Simulation summary

ωB97M-V/C-PCM//B3LYP-D4 gives the aqueous cleavage of the Ge-Ge bond of Ge(OGeH3)2(GeH3)-GeH3 (a cluster model of germanium under its native oxide) by water (3 further explicit waters, in pure water, associative path) (remark: this method missed its lab check; the change with temperature is unreliable; ωB97M-V's barriers for Ge and SiGe are far above those from measured etch rates) a decadic logarithm of the Eyring–Polanyi rate per bond in s⁻¹ at 80 °C in neat water of -10.3 and a decadic logarithm of the Eyring–Polanyi rate per bond in s⁻¹ at 160 °C in neat water of -7.8.
r2SCAN molecular dynamics gives a primary O recoil in HfO$_2$ (hafnium oxide) (monoclinic baddeleyite, a < b < c, β = 99°, bonded to 3 Hf, 192-atom supercell at 0 K, recoil along [-0.48 0.21 1], 46° from pointing at a bonded neighbour, impact parameter 1.1 Å to the O atom 2.5 Å ahead) a maximum excursion d$_{max}$ of the primary knock-on atom (PKA) following a recoil of 35.7 eV of 2.54 Å, a maximum excursion d$_{max}$ of the primary knock-on atom (PKA) following a recoil of 42.8 eV of 4.48 Å, a maximum excursion d$_{max}$ of the primary knock-on atom (PKA) following a recoil of 51.4 eV of 4.08 Å, a maximum excursion d$_{max}$ of the primary knock-on atom (PKA) following a recoil of 61.6 eV of 5.74 Å and a maximum excursion d$_{max}$ of the primary knock-on atom (PKA) following a recoil of 74 eV of 4.55 Å.
PBEsol ΔSCF on r2SCAN+rVV10 geometries gives a Si atom (bonded to 3 C and Cl) of intact adsorbed SiMe3Cl on clean (110) surface of InP (at a coverage of 0.68/nm²) (remark: not checked against measurements) a ΔBE(Si 2p3/2) vs. Si bonded to 3 C and 1 Cl in Me3SiCl(g) of -0.36 eV.
ωB97M-V//ωB97X-D3(BJ) predicts that the gas-phase dissociation MnCp(CO)(CNMe) → MnCp(CO) + CNMe (CNMe: methyl isocyanide) (remark: not checked against measurements; a ground state's spin is unsure) has a bond dissociation energy at 0 K of 1.04 eV.
r2SCAN+rVV10 predicts that a bilayer of BiTeI (Te-Bi-I from the bottom) on BiTeI (I-Bi-Te from the bottom) with its upper layer shifted 5/12 of the cell's long diagonal from AcB BcA stacking (sites lettered from the bottom, anions in capitals, AcB CaB is at 1/3) (remark: not checked against measurements) has an energy relative to AcB CaB stacking of 14.90 meV per unit cell, a vdW gap d$_{vdW}$ (atomic plane to atomic plane) of 3.312 Å and an electrostatic potential difference (vacuum above minus vacuum below) of -22.8 mV.
DFT-PBEsol gives polar orthorhombic (Pca21) HfO2 with Ca on 6.25% of the cation sites and W on 6.25% of the cation sites (stress-free, one quasi-random Hf28Ca2W2O64 cell, single domain, axis 1 the long one and 3 along the polarization as counted from fluorite) (remark: not checked against measurements) an elastic tensor component C$_{44}$ of 84 GPa, an elastic tensor component C$_{55}$ of 83 GPa and an elastic tensor component C$_{66}$ of 121 GPa.
r2SCAN+rVV10 predicts that Sn(NMe2)4 adsorbed on fluorinated rutile SnO2(110), with 4.7 terminal F and 4.7 bridging F per nm² (coverage 0.78 per nm², reacted: its Sn on 2 F, rearranged, and in the adsorbate 1 Sn-N bond opened and 1 N-N bond formed) (remark: not checked against measurements; electrons probably enter the slab's conduction band, so it's sensitive to the cell and method; depends on the slab's thickness; other products may be lower) has a reactive adsorption energy from the gas (negative if exothermic) of -2.17 eV.
DFT (LDA) predicts that ZB AlN containing 8.33% indium and 8.33% gadolinium (cation basis) (σ = 0, single SQS configuration, Al$_{40}$In$_4$Gd$_4$N$_{48}$) (remark: not checked against measurements) has an energy above the wurtzite phase of 45.8 meV per formula unit.
rev-vdW-DF2 gives the band of the Si-O stretch of OH bonded to Si (mixed with the motion of the slab's own bonds; the lower in wavenumber of 2 such; 7 modes per cell) at the reacting site before the step O-H* + HfCl4 → O-HfCl3* + HCl on Si(111) with a full monolayer of OH groups in on-top sites (slab model with a cell area of 1.2 nm²) (remark: an idealized termination) an intensity-weighted band center in the harmonic approximation of 768 cm⁻¹.
rev-vdW-DF2 gives the surface reaction CH$_3$CH(CH$_3$)OH* → CH$_3$CH(CH$_3$)O* + H* over Ir(111) at a Me-amd coverage of 2.5 per nm² (1.61 nm² cell, Me-amd: N,N'-dimethylacetamidinate) an O–H distance in the transition state, breaking bond of 1.39 Å, an absolute value of the transition-state imaginary frequency, frozen slab of 1046 cm⁻¹, a net charge on the adsorbate at the saddle point (Bader partitioning) of -0.24 e and a ZPVE correction to the forward barrier height of -0.19 eV.
rev-vdW-DF2 predicts that SiH$_3$Cl/PtSi(011) (b < a < c setting, Si-terminated) with 5.1 F/nm² preadsorbed (periodic surface cell of 1.58 square nanometres) has a q$_{ads}$ (Bader) of 0.04 e, an adsorption-induced work function change of -0.25 eV and an upper end of the adsorbate's harmonic vibrational spectrum of 2210 cm⁻¹.
RPBE//rev-vdW-DF2 predicts that SiI3OCH(CH2N(CH3)2)(CH3) adsorbed on Ni/Si-terminated NiSi(111) precovered with 10.4 O per nm² (1.54 nm² cell) (remark: the same calculation in rev-vdW-DF2 missed its lab check on clean surfaces; the surface itself rearranges; the layer rearranges into a lower form than its reference; an adsorbed state may be short-lived; the layer has a lower arrangement that the search missed; may include a further rebuilding of the surface) has an adsorption energy, with more negative values meaning stronger binding of -0.53 eV.
RPBE predicts that As substituting for Si at the coincidence interface of B20 CoSi(001) with N-terminated TiN(111) (one solute atom per 1.15 nm², with TiN strained 1.5% and -2.4% to fit a 6:15 surface-cell match at 0° rotation) (remark: not checked against measurements; an idealized interface, with no sites tried inside the TiN; the host has moments that may be an artifact; the interface was relaxed in a higher electronic state) has a solute binding energy at the most stable site relative to a substitutional site in bulk CoSi, negative if bound of -0.61 eV.
optB88-vdW on rev-vdW-DF2 geometries gives an ordered monolayer of the carboxylic acid C7H6O2 (R-COOH → RCOO* + ½ H2, R = phenyl) on pristine Pd(111) (3.81 × 10¹⁴ molecules/cm², 2 per cell) (remark: not checked against measurements; r2SCAN+rVV10's magnetism here may be an artefact; noisy by about 0.05 eV) a work function of the bare surface of 5.58 eV.
r2SCAN on HSE06 geometries gives the La$_{\mathrm{Al}}$–C$_{\mathrm{Al}}$ complex in alpha-Al$_2$O$_3$ (charge +2, spin 1/2, about C1 symmetry, nucleus: Al with 6 O at 1.80 to 1.98 Å, 1.85 Å from the atom with the most spin) a ²⁷Al quadrupolar coupling constant of -6.77 MHz and a Voronoi spin population of the atom of -0.005 electrons.
PBEsol on rescaled r2SCAN geometries predicts that (100) cleavage through a layer of substitutional Si on Cu sites in cubic Cu [Fm-3m] (silicon sheet concentration 3.92/nm², equivalent to 1 in every 4 primitive planar cells, neutral supercell, split at an interlayer distance of 1.79 Å) (remark: not checked against measurements) has a relaxed work of separation W$_{sep}$ (both surfaces combined) of 3.49 J m-2.
PBEsol on HSE06 geometries predicts that the V$_{\mathrm{O}}$–La$_{\mathrm{Hf}}$ complex in tetragonal HfSiO$_4$ [I4$_1$/amd] (charge -2, spin 1/2, about Cs symmetry, nucleus: Hf with 8 O at 2.09 to 2.35 Å, 3.54 Å from the atom with the most spin) has a Voronoi spin population of the atom of 0.002 electrons.
r2SCAN on HSE06 geometries predicts that the Mn$_{\mathrm{Ga}}$ defect in monoclinic Ga$_2$O$_3$ (charge -1, spin 5/2, on the Ga site with 6 O at a mean 2.00 Å, about Cs symmetry, nucleus: O with 3 Ga at 1.84 to 2.03 Å and 1 Mn at 2.25 Å, 2.25 Å from the atom with the most spin, mean of 3 alike) (remark: in a test radical the isotropic part was over 25% off the all-electron value) has a ¹⁷O A$_{iso}$ of -9.39 MHz and a ¹⁷O anisotropic HFCC A$_{aniso}$ (A∥ = A$_{iso}$ + 2A_aniso) of -1.36 MHz.
transition-state theory on HSE06-D3(BJ)//r2SCAN+rVV10 gives the reaction O-Fe(C5H5)* + H2 → O-FeH* + CpH (co-reactant's ligand exchange; following O-H* + FeCp2 → O-Fe(C5H5)* + CpH; the grafted Fe is bonded to one O and one OH of the surface) on hydroxylated (101) surface of α-cristobalite SiO$_2$, 4.9 OH nm⁻², all single silanols (1.63 nm² simulation cell) (remark: r2SCAN+rVV10 missed its lab check on barriers; the products lie above the transition state) a log₁₀ of the rate of crossing the barrier from the gas, per free site, in s⁻¹, at p = 1 Torr and T = 100 °C of -11.1, a log₁₀ of the rate of crossing the barrier from the gas, per free site, in s⁻¹, at p = 1 Torr and T = 200 °C of -8.0, a log₁₀ of the rate of crossing the barrier from the gas, per free site, in s⁻¹, at p = 1 Torr and T = 300 °C of -6.0 and a log₁₀ of the rate of crossing the barrier from the gas, per free site, in s⁻¹, at p = 1 Torr and T = 400 °C of -4.6.
RPBE ΔSCF on r2SCAN+rVV10 geometries predicts that an N atom (bonded to 2 C and Hf, and to Ta of the surface; one of 2 alike) of intact adsorbed HfCp(NMe2)3 on pristine Ta(110) (at a coverage of 0.81/nm²) (remark: its lab check passed, but had no case like this; partly dissociated, with a bond stretched by over 18%) has a N 1s binding energy (referenced to the Fermi level, calibrated to one measured line) of 398.74 eV.
optB88-vdW//rev-vdW-DF2 predicts that SiH$_4$* + Cl* → SiH$_3$* + HCl* at the Si-terminated (10-12) facet of TaSi$_2$ with 9.2 Cl per nm² already preadsorbed (periodic surface cell of 1.53 square nanometres) (remark: the same calculation in rev-vdW-DF2 missed its lab check on clean surfaces' barriers; the layer has a lower arrangement that the search missed; the barrier may be too high, as the path starts above the reactants' lowest state; the surface itself rearranges; the layer rearranges into a higher form than its reference, and a lower one may exist; may include a further rebuilding of the surface; the layer is metastable; only an estimate, as no saddle converged; it binds differently on the clean surface; the clean surface's value is doubtful) has a ΔE$_{TS}$ relative to the clean surface (gas-phase reference for both) of 3.80 eV.
B2GP-PLYP-D3(BJ)//ωB97X-D3(BJ) gives the gas-phase dissociation Cr(CO)4(NMe3) → Cr(CO)4 + NMe3 (remark: not checked against measurements) a bond dissociation energy at 0 K of 1.85 eV.
transition-state theory on r2SCAN+rVV10 predicts that a single Sn adatom at a close-packed step of W(110) (remark: this method missed its lab check on barriers; the slab's magnetism may be an artefact) has a per-path rate constant for interlayer hopping down the step at 25 °C of 0.28 s⁻¹, a per-path rate constant for interlayer hopping down the step at 100 °C of 110 s⁻¹, a per-path rate constant for interlayer hopping down the step at 250 °C of 95000 s⁻¹ and a per-path rate constant for interlayer hopping down the step at 400 °C of 4.1e+06 s⁻¹.
r2SCAN+rVV10 on rescaled rev-vdW-DF2 geometries predicts that Rh substituting for one Mo atom at a depth of 4.6 Å in Si-terminated hexagonal MoSi$_2$(10-11) (remark: the same calculation in rev-vdW-DF2 missed its lab check on pure metals) has an E$_{sub}$ (Rh replacing Mo, solid Rh and Mo as references) of 0.39 eV.